First-principles data

At the r²SCAN+D3(BJ) level, C₁₀H₁₀O₂S₂ (space group C2/c, #15) (+0.75% biaxial strain in the (010) plane) (remark: doubtful) shows a hole mass (harmonic mean over directions) of 3.482 m_e.
At the HSE06+D3(BJ) level, C₆H₅FN₂ (space group P1̄, #2) (at 1.5 GPa) (remark: doubtful) shows a hole mass (harmonic mean over directions) of 3.946 m_e.
At the GGA-PBEsol level, cadmium sulfide (space group P3m1, #156) shows a hole mass (harmonic mean over directions) of 0.284 m_e. When CdS (phase not stated) is measured, the hole mass is 0.8 m_e (weighted average).
At the GGA-PBEsol level, GeTiO₄ (space group C2, #5) (remark: doubtful) shows a hole mass (harmonic mean over directions) of 2.847 m_e.
At the mBJ level, Li₄Sr₄As₃P (space group Pm, #6) (at 2 GPa) shows a hole mass (harmonic mean over directions) of 0.418 m_e.
At the r²SCAN+D3(BJ) level, C18H12N4 (space group P-1) (at 1.5 GPa) (remark: doubtful) shows a hole mass (harmonic mean over directions) of 0.575 m_e.
At the WC level, Sc2CuAgO4 (space group C2/m) shows a hole mass (harmonic mean over directions) of 1.399 m_e.
At the rVV10 level, germanium tetrabromide (space group I4̄2m, #121) (at 6 GPa) (remark: doubtful) shows a hole mass (harmonic mean over directions) of 0.550 m_e.
According to GGA-PBEsol, wurtzite magnesium sulfide (space group P6₃mc, #186) has a hole mass (harmonic mean over directions) of 0.679 m_e.
At the DFT-LDA level, BaHOBr (space group P6₃mc, #186) (on the lattice of SrHOBr) shows a hole mass (harmonic mean over directions) of 2.482 m_e.
At the GGA-PBEsol level, Cs2N3I (space group P4/mbm) (on the lattice of Cs2N3Br) shows a hole mass (harmonic mean over directions) of 1.081 m_e, a shear modulus (Hill average) of 10.96 GPa, a Young's modulus (Hill average) of 28.46 GPa, an elastic constant C11 of 39.61 GPa and an elastic constant C12 of 15.55 GPa.
According to r²SCAN, zinc oxide (space group P3m1, #156) (+2.4% uniaxial strain along [11-20], other dimensions held) has a hole mass (harmonic mean over directions) of 0.580 m_e, a median energy of the optical transitions of 7.679 eV, an energy relative to the unstrained cell of 4.478 meV/atom and a uniaxial stress, positive in tension of 5.032 GPa. As measured, unstrained ZnO (P63mc) has a hole mass of 0.59 m_e (overall value).
According to GGA-PBEsol, C₁₄H₁₈Br₂At₂N₂ (space group P1̄, #2) (at 4.5 GPa) (remark: doubtful) has a hole mass (harmonic mean over directions) of 1.187 m_e.
At the PBEsol+SOC level, BeCd₂Se₂Te (space group P3m1, #156) (on the lattice of BeZn2Se2Te) shows a hole mass (harmonic mean over directions) of 0.227 m_e.
According to GGA-PBEsol, BaSrCa₄P₂As₂ (space group I4mm, #107) (remark: doubtful) has a hole mass (harmonic mean over directions) of 1.548 m_e.
According to DFT-LDA, tricalcium tungstate (space group Fm3̄m, #225) (at 3 GPa) has a hole mass (harmonic mean over directions) of 1.419 m_e.
At the MN15-L level, Cs₂Na₂HfSe₄ (space group C222, #21) shows a hole mass (harmonic mean over directions) of 1.488 m_e.
According to MS0, PbSnS2 (space group Amm2) has a hole mass (harmonic mean over directions) of 0.201 m_e.
At the r²SCAN+D3(BJ)-ATM level, C₆H₁₈BGaO (space group P2₁/c, #14) (at 0.5 GPa) shows a hole mass (harmonic mean over directions) of 3.870 m_e.
At the r²SCAN level, In₅PAs₄ (space group Imm2, #44) (remark: doubtful: the gap is so narrow that the bands may be inverted) shows a hole mass (harmonic mean over directions) of 0.059 m_e.
At the vdW-DF-cx level, Sr₂PdH₄ (space group I4/mmm, #139) shows a hole mass (harmonic mean over directions) of 1.094 m_e.
At the r²SCAN level, SnSeO₅ (space group C2/c, #15) (at 3 GPa) (remark: doubtful) shows a hole mass (harmonic mean over directions) of 2.910 m_e.
At the r²SCAN+rVV10 level, PSnF₇ (space group P1̄, #2) (remark: doubtful) shows a hole mass (harmonic mean over directions) of 3.774 m_e.
At the r²SCAN level, BaCa₅ZrO₈ (space group Immm, #71) (remark: doubtful) shows a hole mass (harmonic mean over directions) of 1.028 m_e.